Simulation summary

At the r2SCAN meta-GGA level, the (001) surface of L10 InMg (outermost layer a half-occupied layer of In, subsurface Mg) shows an electron work function of 4.3 eV.
According to r²SCAN+rVV10, the (110) surface of monoclinic Ba8PdO2 (barium palladium oxide) (space group C2/m) (outermost layer Ba, subsurface Ba and O) has an electron work function of 2.5 eV.
According to r2SCAN meta-GGA, the (111) surface of monoclinic Rh2Al9 intermetallic (space group P2_1/c) (outermost layer Al, subsurface Al and 2 Al) has an electron work function of 4.2 eV.
According to r²SCAN+rVV10, the (1-13) surface of triclinic SrP15 (strontium phosphide) (space group P-1) (outermost layer 3 P, subsurface a half-occupied layer of P, 2 P, P, 3 P, a half-occupied layer of P and Sr) has an electron work function of 4.2 eV.